compound & symmetry & functional & ΔEf [eV/atom] \\
\hline
ScZr2Pd2 intermetallic & I4/mmm, no. 139 & r²SCAN & -0.65 \\
LaRuGe & Pnma & r²SCAN & -0.68 \\
BaZrN2 (barium zirconium nitride) & P4/nmm, no. 129 & PBEsol & -1.41 \\
C1 N3 Sc8 & R-3m, no. 166 & r²SCAN & -1.22 \\
Cd15 Ge8 P32 Pb1 Si8 & P2, no. 3 & r²SCANh & -0.21 \\
Ag1 Mg1 P1 S4 & Pna21, no. 33 & r²SCAN+rVV10 & -0.64 \\
GaB4As5 & I-4 & r²SCAN+rVV10 & -0.09 \\
Y6Mg5Si4 (yttrium magnesium silicide) & Immm, no. 71 & r²SCAN & -0.41 \\
MgBeSc2O5 (magnesium beryllium scandium oxide) & Pbam, no. 55 & r²SCAN & -3.41 \\
Ca3 S4 Si1 Y2 & C2/m, no. 12 & r²SCAN & -2.01 \\
TiNi14Si & Amm2 & r²SCAN & -0.12 \\
Sc3ZrC2NHF & R3m & r²SCAN & -1.62 \\
Mg5 N6 O1 P2 & Cmc21, no. 36 & r²SCAN+rVV10 & -1.41 \\
Li3ScHfO5 (lithium scandium hafnium oxide) & Cm, no. 8 & r²SCAN & -3.10 \\
SrCo2O4 (strontium cobalt oxide) & Pmmn, no. 59 & HSE06 & -1.83 \\
La3MgGa3Ge2O14 & P321 & r²SCAN & -2.68 \\
Cd1 Cu1 Ge1 Li1 S4 & Pc, no. 7 & r²SCAN & -0.76 \\
BeTi(AsO4)2 & I-4 & HSE06 & -1.97 \\
NiAl2S4 & P-3m1 & r²SCAN+rVV10 & -1.03 \\
ScZr2N2 (scandium zirconium nitride) & R-3m, no. 166 & r²SCAN & -1.65 \\
Be4TaN4 & P63/mmc & r²SCAN & -1.08 \\
W5Re2C7 (tungsten rhenium carbide) & Amm2, no. 38 & r²SCAN & -0.11 \\
Ba1 F1 I1 Pb1 Se1 & P4/nmm, no. 129 & optB86b-vdW & -1.99 \\
Y7AlW8O32 & P1 & r²SCAN+U & -2.85 \\